DFT results

Q: What does M11-L give for hcp copper [P63/mmc, no. 194] ((0001) plane strained biaxially by +3%)?
A: The density of states within about 0.2 eV of the Fermi energy is 0.279 states/eV per atom and the average Fermi velocity is 11.67 10⁵ m/s.